Simulation summary

DFT (r2SCAN) run on Hf2NbO6 [P-3m1], -3% biaxial strain in the (0001) plane finished: average DOS within approximately ±0.2 eV of the Fermi level = 0.527 states/eV per atom, mean biaxial stress (tension positive) = -10.50 GPa
DFT (PBEsol) run on TiGeC2 [P63mc] (remark: doubtful) finished: orientationally averaged effective hole mass (harmonic average) = 1.047 mₑ
DFT (PBE) run on In2GaSb2P [Cm] (remark: without LO-TO splitting) finished: highest-frequency Γ mode without LO–TO splitting = 316 cm^-1
SevenNet-l3i5 (machine-learned potential) run on monoclinic In2GaPAs2 [Cm], (001)-plane biaxial strain: -1% finished: strain energy Es = 1.641 meV per atom, mean biaxial stress (tension positive) = -0.996 GPa